Simulation summary

| Formula | Symmetry | Case | Functional | Result |
|---|---|---|---|---|
| monoclinic RbSc$_5$Te$_8$ | C2/m, #12 | -1% uniaxial strain along [100] | r²SCAN | distance from Rb to its farthest first-shell neighbor 4.193 Å; average lateral strain 0.265 % |
| orthorhombic Cs$_2$KRbMg$_2$Cd$_2$Sb$_4$ | Fmm2, #42 | +1.2% uniaxial strain along [100] | HSE06 | distance from Rb to its farthest first-shell neighbor 4.400 Å; average lateral strain -0.312 % |
| monoclinic RbAlP | C2/m, #12 | +0.8% uniaxial strain along [010] | HSE06 | distance from Rb to its farthest first-shell neighbor 3.987 Å; average lateral strain -0.183 % |
| CsRb3P2Br10 | Pmm2 | at 1.5 GPa | HSE06 | distance from Rb to its farthest first-shell neighbor 3.834 Å; relative volume change -10.87 % |
| monoclinic RbSc$_5$Te$_4$Se$_4$ | Cm, #8 | +3.6% biaxial strain in the (001) plane | r²SCAN | distance from Rb to its farthest first-shell neighbor 4.587 Å; out-of-plane strain normal to (001) -2.528 % |
| monoclinic RbRuS$_2$ | C2/c, #15 | at 3 GPa | r²SCAN | distance from Rb to its farthest first-shell neighbor 3.389 Å; relative volume change -9.751 % |
| Rb2InGaAs2O | Cm | at 3 GPa | HSE06 | distance from Rb to its farthest first-shell neighbor 3.005 Å; relative volume change -8.191 % |